Simulation summary

DFT-r2SCAN gives NiAs-type CoSe (P63/mmc) a magnetization M of 0.70 μ_B/atom.

DFT-r2SCAN gives rhombohedral Mn4Co11Ge5 (R-3m) a magnetization M of 1.30 μ_B/atom.

r2SCAN+D4 predicts that triclinic Hg7Al2Cl8 (P-1) has a magnetization M of 0.00 μ_B/atom.

r2SCAN+D4 predicts that rhombohedral PH3S (R3m) has a magnetization M of 0.00 μ_B/atom.

DFT-r2SCAN predicts that hexagonal MgCo2NiB2 (P6222) has a magnetization M of 0.00 μ_B/atom.

r2SCAN+rVV10 predicts that monoclinic RbAuCl3 (P21/c) has a magnetization M of 0.00 μ_B/atom.

DFT-r2SCAN gives AcNi2Al5 (Immm) a magnetization M of 0.00 μ_B/atom.

DFT-r2SCAN gives orthorhombic Sr2ZnF6 (Cmce) a magnetization M of 0.00 μ_B/atom.

DFT-r2SCAN predicts that orthorhombic CuF2 (Pna21) has a magnetization M of 0.00 μ_B/atom.

DFT-PBE predicts that hexagonal Th7Ni3 (P63mc) has a magnetization M of 0.00 μ_B/atom.

DFT-r2SCAN predicts that orthorhombic Ca4Pd3Ge (Pmn21) has a magnetization M of 0.00 μ_B/atom.

vdW-DF3-opt2 predicts that hexagonal MoCl3 (P-62m) has a magnetization M of 0.00 μ_B/atom.

DFT-r2SCAN gives cubic CoNi4Sn (F-43m) a magnetization M of 0.56 μ_B/atom.

r2SCAN+U+rVV10 predicts that hexagonal TlVCl3 (P63/mmc) has a magnetization M of 0.00 μ_B/atom.

DFT-r2SCAN gives rhombohedral Li4SrAs2 (R-3m) a magnetization M of 0.00 μ_B/atom.

DFT-r2SCAN gives monoclinic Cr2O2(CO3) (C2/c) a magnetization M of 0.00 μ_B/atom.